First-principles data

LDA gives Ba4 Br1 Cl1 P2 (space group P2/m) (remark: doubtful) an electron effective mass of 0.47 electron masses. PBEsol predicts that Cl6 Li1 Sr1 Tl1 (space group P312) has an electron effective mass of 0.56 electron masses. r2SCAN gives As1 Ge1 Sb3 Si1 Zn2 (space group P1) an electron effective mass of 0.14 electron masses. PBEsol gives CdAt2 (space group I-42d) an electron effective mass of 0.15 electron masses. vdW-DF-C09 gives Ba1 Ca1 S4 Sr2 (space group Cmmm) (remark: doubtful) an electron effective mass of 0.40 electron masses. PBEsol predicts that RbScTeSe (space group P1) (remark: doubtful) has an electron effective mass of 0.62 electron masses. PBEsol gives Bi1 I1 O6 Rb2 (space group Fm-3m) an electron effective mass of 0.29 electron masses. r2SCAN predicts that ordered MgS0.2Te0.8 (space group I-4m2) has an electron effective mass of 0.27 electron masses.